Computed values

Ce4 H7 N7 in Cm by HSE06 → calculated energy band gap 2.59 eV
silicon (001) face modified by adding 1 Cl and 2 F and removing 1 Si (structure no. 230415) by PBEsol → ΔE vs. initial structure -0.74 eV